Simulation summary

RuPdAs (space group F-43m), Ge substituting for As, 1 in 16
functional: OFR2
D(E) averaged from about 0.4 eV below to about 0.4 eV above E$_{F}$: 0.534 states/eV per atom

trigonal IrRhCoCu (space group No. 156), Mn$_{\mathrm{Co}}$ center, 1 out of 9
functional: DFT-r2SCAN
D(E) averaged from about 0.4 eV below to about 0.4 eV above E$_{F}$: 0.784 states/eV per atom
spin polarization near the Fermi level: -3.31 %
total spin magnetic moment of the cell: 28.83 μ_B
largest local spin magnetic moment μ$_{spin}$: 3.197 μ_B

rhombohedral Ti$_{3}$TaC$_{2}$ (space group No. 166), Xe$_{\mathrm{i}}$ (q = 0) center, periodic cell with 24 atoms
functional: MN15-L
D(E) averaged from about 0.4 eV below to about 0.4 eV above E$_{F}$: 0.541 states/eV per atom

Pd2Sn (space group P-62m), Pb substituting for Sn (11-fold site), 16.7% Pb
functional: DFT-HSE06
D(E) averaged from about 0.4 eV below to about 0.4 eV above E$_{F}$: 0.230 states/eV per atom

orthorhombic Ru$_{3}$AuAl$_{4}$ (space group No. 47), Pd$_{\mathrm{Ru}}$ center (14-fold site), 1 out of 12
functional: DFT-r2SCAN
D(E) averaged from about 0.4 eV below to about 0.4 eV above E$_{F}$: 0.212 states/eV per atom

tetragonal ordered ScTe$_{0.5}$Se$_{0.5}$ (space group No. 123)
functional: DFT-r2SCAN
D(E) averaged from about 0.4 eV below to about 0.4 eV above E$_{F}$: 0.733 states/eV per atom
ScSe–ScTe mixing energy (Fm$\bar{3}$m endmembers as reference): 66.47 meV atom⁻¹

hexagonal Hf$_{4}$SnC$_{2}$As (space group No. 187), V$_{\mathrm{Hf}}$ (q = 0) center (site 1 of 2), periodic cell with 32 atoms
functional: DFT-r2SCAN
D(E) averaged from about 0.4 eV below to about 0.4 eV above E$_{F}$: 0.381 states/eV per atom

delta′-Ti$_{2}$N, Ag$_{\mathrm{Ti}}$ center, 1 out of 20
functional: HISS
D(E) averaged from about 0.4 eV below to about 0.4 eV above E$_{F}$: 0.309 states/eV per atom

orthorhombic Hf$_{3}$Zr$_{6}$N (space group No. 36), F$_{\mathrm{N}}$ center, 1 out of 4
functional: TM
D(E) averaged from about 0.4 eV below to about 0.4 eV above E$_{F}$: 0.823 states/eV per atom

tetragonal Y$_{3}$Pt$_{12}$Ga (space group No. 123)
functional: optPBE-vdW
D(E) averaged from about 0.4 eV below to about 0.4 eV above E$_{F}$: 0.632 states/eV per atom

monoclinic La$_{3}$Fe$_{2}$Sn$_{7}$ (space group No. 10)
functional: DFT-HSE06
D(E) averaged from about 0.4 eV below to about 0.4 eV above E$_{F}$: 0.415 states/eV per atom
spin polarization near the Fermi level: -32.96 %
largest local spin magnetic moment μ$_{spin}$: 2.699 μ_B

Hf4GaGeC2 (space group P-6m2)
functional: DFT-HSE06
D(E) averaged from about 0.4 eV below to about 0.4 eV above E$_{F}$: 0.266 states/eV per atom

corundum-type Ti2O3 (space group R-3c), Li substituting for Ti, 1 in 16
functional: DFT-PBEsol
D(E) averaged from about 0.4 eV below to about 0.4 eV above E$_{F}$: 0.465 states/eV per atom

orthorhombic Ba$_{2}$AuCu (space group No. 26)
functional: r²SCAN+SOC
D(E) averaged from about 0.4 eV below to about 0.4 eV above E$_{F}$: 0.659 states/eV per atom

hexagonal GdPd$_{2}$Ga$_{3}$ (space group No. 191)
functional: SOGGA
D(E) averaged from about 0.4 eV below to about 0.4 eV above E$_{F}$: 0.433 states/eV per atom
spin polarization near the Fermi level: -14.47 %
largest local spin magnetic moment μ$_{spin}$: 6.808 μ_B

Nb3In (space group Pm-3n)
functional: r²SCAN+SOC
D(E) averaged from about 0.4 eV below to about 0.4 eV above E$_{F}$: 1.264 states/eV per atom

ZrMo2ReS8 (space group Pmm2, No. 25), substitutional Bi impurity at the Mo site (BiMo) (site 2 of 2), 1-in-4 replacement
functional: rVV10
D(E) averaged from about 0.4 eV below to about 0.4 eV above E$_{F}$: 0.434 states/eV per atom

Ba2Sr2Ca3 (space group R-3m), Hf substituting for Ca (next to 3 Ba, 1 Ca and 4 Sr), 1 in 12
functional: DFT-HSE06
D(E) averaged from about 0.4 eV below to about 0.4 eV above E$_{F}$: 1.191 states/eV per atom

Hf3NbV8 (space group Cm), neutral Hf vacancy (next to 3 Hf, 1 Nb and 12 V), 36-atom cell
functional: BEEF-vdW
D(E) averaged from about 0.4 eV below to about 0.4 eV above E$_{F}$: 1.509 states/eV per atom

monoclinic ordered W$_{0.75}$Mo$_{0.25}$ (space group No. 12), Pb$_{\mathrm{Mo}}$ center, 1 out of 8
functional: r²SCAN+SOC
D(E) averaged from about 0.4 eV below to about 0.4 eV above E$_{F}$: 0.419 states/eV per atom

tetragonal MgTi$_{2}$Pd$_{9}$ (space group No. 123), Mg$_{\mathrm{Pd}}$ (q = 0) center (site 4 of 4), periodic cell with 48 atoms
functional: DFT-HSE06
D(E) averaged from about 0.4 eV below to about 0.4 eV above E$_{F}$: 0.257 states/eV per atom

cubic MgRuIrGe (space group No. 216)
functional: optB88-vdW
D(E) averaged from about 0.4 eV below to about 0.4 eV above E$_{F}$: 0.433 states/eV per atom

MAX-phase Zr$_{2}$InN, Bi$_{\mathrm{In}}$ center, 1 out of 8
functional: DFT (LDA)
D(E) averaged from about 0.4 eV below to about 0.4 eV above E$_{F}$: 0.425 states/eV per atom

monoclinic Ta$_{3}$RhCo$_{8}$ (space group No. 10), Zr$_{\mathrm{Ta}}$ center (next to 10 Co and 2 Rh), 1 out of 6
functional: DFT-r2SCAN
D(E) averaged from about 0.4 eV below to about 0.4 eV above E$_{F}$: 0.851 states/eV per atom